At the r2SCAN meta-GGA level, Te solute atom in the Σ9 (221)/[1-10] symmetric tilt GB of face-centred cubic Cu (most stable solute configuration, Γ = 1/0.77 atoms/nm²) shows a shortest Te-Cu distance from the solute of 2.51 Å, a Bader partial charge of the Te impurity atom of -0.18 e and a Te solute Voronoi volume of 13.9 Å^3.